Compound	Space group	System	Method	Remark	Result
RhAl	Pm-3m	dissolved Ni, rich limits set by the pure elements or spontaneous vacancies, ignoring other compounds	PBEsol on r²SCAN geometries	the same calculation in r2SCAN missed its lab check	activation energy for Al-vacancy-mediated diffusion at equilibrium under Rh-rich conditions, referenced to the most stable site 3.10 eV; Q (V_Al mechanism, equilibrium, Al-rich, from the most stable site) 7.27 eV
ScAl	Pm-3m	dissolved Ir, rich limits set by the pure elements or spontaneous vacancies, ignoring other compounds	optB86b-vdW on r²SCAN geometries	the same calculation in r2SCAN missed its lab check; this route is in doubt	activation energy for Al-vacancy-mediated diffusion at equilibrium under Sc-rich conditions, referenced to the most stable site 2.82 eV; Q (V_Al mechanism, equilibrium, Al-rich, from the most stable site) 3.77 eV